| formula | space group | theory | result |
|---|---|---|---|
| Rb2Au2PaTe4 | C2/m, #12 | HSE06 | calculated least direct gap 1.34 eV |
| Pd2ZrAl | P4/mmm, #123 | r2SCAN | unscreened plasma energy of free electrons 5.93 eV; least unscreened plasma energy over polarisations 4.88 eV; lowest plasmon 12.60 eV; plasmonic quality −ε1/ε2 at 633 nm 0.64; sunlight absorbed by an opaque piece 37 %; daylight through a 10 nm film 39 % |
| Ta2Te2Se | C2/m, #12 | r²SCAN+rVV10 | elastic constant (C11) 46.5 GPa; elastic constant (C12) 14.2 GPa; elastic constant (C13) 10.8 GPa; elastic constant (C22) 161 GPa; elastic constant (C23) 28.7 GPa; elastic constant (C33) 194 GPa |
| CaPdSi2 | Cmcm, #63 | r2SCAN | width of hyperbolic range 0.00 eV; mean interband ε2 from 800 to 2500 nm 21 |
| BaMgIrAl2 | P4/mmm, #123 | r2SCAN | resistivity times mean free path along worst axis 38.3 ×10⁻¹⁶ Ω m²; spin polarisation of current 14 % |
| Mg2Zn3Ga2 | C2/m, #12 | r2SCAN | absorption of a small sphere in water (400 to 700 nm) 6.8 μm²/μm³; absorption of a small sphere in water (700 to 1350 nm) 3.0 μm²/μm³ |
| Cd2VO3(PO4) | Cm, #8 | r2SCAN | distance to the next valence band 0.23 eV |
| ordered YTe0.5S0.5 | R3m, #160 | r²SCAN+rVV10 | plasma frequency 0.98 eV; rms Fermi velocity 3.16 ×10⁵ m/s; resistivity times mean free path 179 ×10⁻¹⁶ Ω m²; lowest plasma frequency 0.67 eV; highest plasma frequency 1.10 eV; resistivity times mean free path along best axis 148 ×10⁻¹⁶ Ω m² |